We ran r²SCAN on N on Ge's site next to Si on Ge's site in diamond-cubic Ge (Fd-3m) (at the measured lattice, charge -1, Cs symmetry, local vibrational mode: the 4th highest of 5) and found that its fraction of the mode's kinetic energy localized on the defect's Si atom is 0.54, its fraction of the mode's kinetic energy localized on the defect's N atom is 0.15, its fraction of the mode's kinetic energy on a Ge atom 1.98 Å from the defect's N atom (larger fraction of 2 such atoms) is 0.10, its fraction of the mode's kinetic energy on a Ge atom 1.98 Å from the defect's N atom (smaller fraction of 2 such atoms) is 0.09, its fraction of the mode's kinetic energy on a Ge atom 2.51 Å from the defect's Si atom (larger fraction of 2 such atoms) is 0.04 and its fraction of the mode's kinetic energy on a Ge atom 2.51 Å from the defect's Si atom (smaller fraction of 2 such atoms) is 0.03.
When the Al(In)-Si(In) associate in c-diindium trioxide (charge +1, C1 symmetry, local vibrational mode: the 8th highest of 8 found about its light atoms, mostly of atoms other than the defect's Si and Al, in a phonon gap) is calculated with r²SCAN (remark: the structure may be metastable in r2SCAN; the defect has a further local mode, which wasn't calculated; may lie within the host's longitudinal optical band), the squared amplitude of the normalised mass-weighted eigenvector on one O atom at a distance of 1.70 Å from the defect Si is 0.03.
When the N(O)-N(O) associate in hexagonal germanium(IV) oxide (charge +1, C1 symmetry, local vibrational mode: the 4th highest of 5, in a phonon gap) is calculated with r²SCAN, the fractional contribution to the mode's kinetic energy from the defect's other nitrogen atom is 0.33, the KE(N)/KE(mode) for one of the defect's two N atoms is 0.28, the fractional contribution of a nearby oxygen atom to the kinetic energy of the mode (greater of 2 such contributions) is 0.12, the squared amplitude of the normalized mass-weighted eigenvector on a Ge atom 1.96 Å from the defect N is 0.02, the fraction of the mode's kinetic energy on a nearby O atom (smaller contribution of 2 such atoms) is 0.02 and the vibration angle from the c-axis for the other defect N atom is 51 degrees.
We ran r²SCAN on the C(Si)-C(Si) associate in beta-carborundum (3C polytype, charge +2, Cs symmetry, local vibrational mode: the 5th highest of 6, mostly of atoms other than the defect's C and C, in a phonon gap) (remark: the structure may be metastable in r2SCAN) and found that its mode kinetic energy fraction on the 2nd largest contributor of the 3 C neighbors 1.53 Å from the defect's C is 0.04 and its proportion of the mode's vibrational kinetic energy localized on one C neighbor 1.53 Å from the C of the defect (3rd highest of 3 such neighbors) is 0.03.
When the Mg(In)-H(i) associate in indium monophosphide (charge 0, C3v symmetry, local vibrational mode: the 8th highest of 8, 2-fold degenerate, in a phonon gap) is calculated with r²SCAN (remark: the cell may be too small), the fraction of the mode's kinetic energy localized on the defect's Mg atom is 0.21, the largest single-atom fractional contribution to the mode kinetic energy among the 3 P neighbors 2.46 Å away from the Mg of the defect is 0.07, the fraction of the mode's kinetic energy on a P atom 2.46 Å from the defect's Mg atom (2nd largest fraction among 3 such atoms) is 0.06, the squared amplitude of the normalised mass-weighted eigenvector on a P atom 2.46 Å from the defect Mg, 3rd largest of 3 such values is 0.06, the largest single-atom fractional contribution to the kinetic energy of the mode among 6 nearby indium atoms is 0.06 and the squared amplitude of the normalised mass-weighted eigenvector on a nearby In atom (2nd largest value among 6 such atoms) is 0.06.
We ran r²SCAN on the Cd(Ga)-F(i) associate in gallium mononitride (charge -1, C1 but nearly Cs symmetry, local vibrational mode: the 5th highest of 8, mostly of atoms other than the defect's F, in a phonon gap) and found that its squared amplitude of the normalised mass-weighted eigenvector on one N atom at a distance of 2.34 Å from the defect F is 0.71, its fraction of the mode's kinetic energy localized on the defect's F atom is 0.03, its squared amplitude of the normalized mass-weighted eigenvector on a Cd atom 2.38 Å from the defect F is 0.03 and its squared amplitude of the normalized mass-weighted eigenvector on a Ga atom 2.05 Å from the defect F is 0.03.
When N on O's site next to Y on Zr's site in monoclinic ZrO2 (P21/c) (charge +4, at a 3-fold site of O, C1 symmetry, local vibrational mode: the 2nd highest of 3, mainly a stretch of O-N) is calculated with r²SCAN (remark: the structure may be metastable in r2SCAN), the fraction of the mode's kinetic energy localized on the defect's N atom is 0.62 and the squared amplitude of the normalised mass-weighted eigenvector on one O atom at a distance of 1.27 Å from the defect N is 0.35.
We ran r²SCAN on N on Se's site next to a vacancy of Se in 2H-WSe2 (P63/mmc) (2H polytype, at the measured lattice, charge -1, C1 symmetry, local vibrational mode: the 3rd highest of 4) (remark: the ground state's spin is unsure) and found that its fraction of the mode's kinetic energy localized on the defect's N atom is 0.96 and its polar angle θ of the displacement relative to c (defect N) is 71 degrees.
When C on S's site next to Re on Mo's site in 2H-MoS2 (P63/mmc) (2H polytype, at the measured lattice, charge 0, Cs symmetry, local vibrational mode: the highest of 3) is calculated with r²SCAN, the fraction of the mode's kinetic energy localized on the defect's C atom is 0.94 and the polar angle θ of the displacement relative to c (defect C) is 53 degrees.
When the Si(B)-H(i) associate in cubic boron monoarsenide (charge 0, C3v symmetry, local vibrational mode: the 2nd highest of 4, a bend or wag of H across its bond to Si, 2-fold degenerate) is calculated with r²SCAN, the fraction of the mode's kinetic energy localized on the defect's H atom is 0.99.